According to HSE06 + SOC, CuAg$_{2}$AsS$_{4}$ (I$\bar{4}$) has an intrinsic carrier density at 900 K of 2e+16 cm⁻³.

At the r2SCAN + SOC level, CuHfSiAs (P4/nmm) (remark: The undoped crystal's own electrons and holes change the coefficient by 10 μV/K or more up to 10²¹ per cm³ at 300 K, up to 10²¹ at 600 K and up to 10²¹ at 900 K, and the second set's often at heavier doping and lower temperature too. Those values, of which some even have their sign reversed, hang on the overlap, and on giving electrons and holes the same relaxation time. r2SCAN can close a real gap) shows an intrinsic carrier density at room temperature of 7.4e+20 cm⁻³, an intrinsic carrier density at 600 K of 7.9e+20 cm⁻³ and an intrinsic carrier density at 900 K of 8.8e+20 cm⁻³.